Computed values

HSE06 hybrid DFT run on Lu2ZnSi2 [Immm] finished: compression modulus = 92 GPa
rMS-RPBEl run on NbPdAg [I4mm] (remark: doubtful: the average over energy may be far from the value at the Fermi level itself, and can even change the other way) finished: density of states N(E) averaged over approximately E_F ± 0.2 eV = 0.524 states/eV per atom
MACE-MPA-0 (machine-learned potential) run on AgAl2Cu2Ni3 [R3m, rhombohedral] finished: C11 = 239.4 GPa, C12 = 108.5 GPa, C13 = 94.12 GPa, C33 = 211.4 GPa, C44 = 29.51 GPa
GGA-PBEsol run on Sn2CoN2 [I4/mmm] (remark: doubtful) finished: largest atomic spin magnetic moment = 1.339 Bohr magnetons
rev-vdW-DF2 run on HfS3 [P21/m] finished: electron effective mass = 0.64 mₑ
HSE06 hybrid DFT run on Cu3Ta [Fm-3m, cubic] finished: compression modulus = 176 GPa
r2SCAN meta-GGA run on Cu7Nb [Fm-3m, cubic], +1.6% biaxial strain in the (001) plane, other dimensions held (remark: doubtful) finished: density of states N(E) averaged over approximately E_F ± 0.2 eV = 0.451 states/eV per atom, largest atomic spin magnetic moment = 1.061 Bohr magnetons
MACE-MPA-0 (machine-learned potential) run on MnAu2In [Pmmm] finished: Θ_D (elastic) = 153.2 K
HSE06 hybrid DFT run on NaBaCdSb [P42/mmc] finished: computed E_gap = 0.00 eV
PET-OMAD-S (machine-learned potential) run on IrSiTi [Pnma, orthorhombic], +1% uniaxial strain along [001] finished: strain energy = 1.162 meV per atom, uniaxial stress (tension positive) = 2.634 GPa
GGA-PBEsol run on Al2As2GaP [Imm2, orthorhombic] finished: lowest zone-center optical phonon frequency (negative if imaginary) = 90.45 cm⁻¹, average high-frequency dielectric constant = 10.10, zero-frequency electronic refractive index (directional average) = 3.179
HSE12 run on CaIr2Sn7 [I4/mmm, tetragonal] finished: computed E_gap = 0.00 eV
HSE06 hybrid DFT run on CaCoGe [P4/nmm, tetragonal], at 9 GPa finished: density of states N(E) averaged over approximately E_F ± 0.2 eV = 0.341 states/eV per atom
OFR2 run on Cr3Ta5 [P4/mmm, tetragonal] finished: density of states N(E) averaged over approximately E_F ± 0.2 eV = 1.190 states/eV per atom
GGA-PBEsol run on Au2GaPb2 [Cmc2_1, orthorhombic] finished: enthalpy of formation = -0.04 eV per atom
SevenNet-l3i5 (machine-learned potential) run on Ge2HfRu2 [I4/mmm, tetragonal] finished: lowest zone-center optical phonon frequency (negative if imaginary) = 23.84 cm⁻¹